Formula	Case	Theory	Remark	E_seg,min (from a substitutional site in bulk NiSi2, negative if bound) [eV]
B substituting for Si at the Σ5 (310)[001] symmetric tilt grain boundary in fluorite NiSi2	one solute atom per 0.92 nm²	RPBE	not checked against measurements	-0.90